Calculated properties

rhombohedral BiSnPS6 (space group R3), ε_biax = +3% in the (0001) plane / r2SCAN+D3(BJ) / perpendicular strain ε⊥ along the (0001) normal -3.332 %
orthorhombic NbPd2 (space group Immm), +1% uniaxial deformation along [100] / CHGNet 0.3.0 (machine-learned potential) / V/N 16 Å^3/atom
monoclinic Sr2WTiO6 (space group C2/m), -0.8% uniaxial deformation along [100] / r2SCAN-L / computed energy band gap 0.0 eV
monoclinic Ti4Co2AgIn4 (space group P2/m), ε_biax = +2.4% in the (001) plane / DFT (r2SCAN) / a-axis lattice constant 7.411 Å / unit-cell edge length b 3.155 Å / c-axis length 8.526 Å / ρ 7.313 g/cm^3 / average distance from each atom to its closest neighbor 2.579 Å / d_min(Ti–first shell) 2.392 Å
Cu4Ag3Sn3 (space group P3m1), -3% biaxial strain in the (0001) plane / SevenNet-l3i5 (machine-learned potential) / V/N 19 Å^3/atom
orthorhombic FeAg3F7 (space group Cmmm) / DFT (PBEsol) / R at 589 nm 1.726 % / RI at 589 nm 1.223 / optical extinction coefficient at a wavelength of 589 nm 0.191 / RI at 193 nm 1.602 / optical extinction coefficient at a wavelength of 193 nm 0.455
rhombohedral Fe4CoGa2 (space group R-3m) / DFT (LDA) / heat of formation -0.2 eV/atom
MnFe2PdNi2 (space group Pmmm), at 4.5 GPa / DFT (PBEsol) / maximum distance from Pd to its first-shell neighbors 2.583 Å / relative change in volume ΔV/V0 -2.245 %
tetragonal AgAlSe2 (silver aluminum selenide) (space group P-4m2), ε_biax = -1.5% in the (001) plane / DFT (r2SCAN) / median of the energy distribution of optical transitions 5.943 eV / strain energy Es 2.429 meV atom⁻¹ / average in-plane stress (tensile positive) -1.056 GPa
tetragonal TiMnRu2 (space group P4/mmm) / DFT (PBEsol) (remark: without LO-TO splitting) / top zone-centre optical mode 282 1/cm
Co3NiAl2 (space group Cm), -0.8% biaxial strain in the (100) plane / DFT (r2SCAN) / maximum distance from Ni to its first-shell neighbors 2.647 Å / perpendicular strain ε⊥ along the (100) normal 1.240 %
tetragonal Mo2CrPtN (space group P4/mmm) / hybrid DFT (HSE06) (remark: doubtful) / net magnetic moment μ 0.1 μ_B/atom
monoclinic HfWS2Se2 (space group Cm) / r2SCAN+rVV10 / lowest q = 0 optical phonon frequency ν_opt (minus sign if imaginary) 68.81 1/cm
MgZn4S4Te (space group Imm2) / PET-OMat-S (machine-learned potential) / Hill shear modulus 25.09 GPa / E_VRH 65.95 GPa / VRH Poisson's ratio 0.314 / longitudinal acoustic velocity (polycrystalline average) 4.816 km s⁻¹ / transverse acoustic velocity vT in polycrystalline form 2.508 km s⁻¹ / θD from elastic constants 295.7 K
orthorhombic CrPt3As2 (space group Ibam) / r2SCAN+rVV10 (remark: not the ground state) / mean density of states in a window of roughly ±0.4 eV centred on EF 0.538 states/eV per atom / spin polarisation in the vicinity of the Fermi level 0.87 % / largest on-site spin moment 2.834 μ_B
tetragonal Sc4Rh8Zn2CdGa (space group I4/mmm) / DFT (PBEsol) / mean density of states in a window of roughly ±0.4 eV centred on EF 0.432 states/eV per atom